compound, symmetry, system, functional, total magnetic moment per atom [μB/atom]
CeAgAs2, P4/nmm, "(100) surface, 6.1 Å film", DFT (PBEsol), 0.1
Fe5GaAl4, P4/mmm, "(110) surface, 4.0 Å film", DFT (r2SCAN), 1.3
hexagonal FeSbZr, P6_3mc, "(11-20) slab, 4.3 Å thick", hybrid DFT (HSE06), 0.8
rhombohedral Al4Co3, R3m, "(11-20) slab, 5.4 Å thick", hybrid DFT (HSE06), 0.7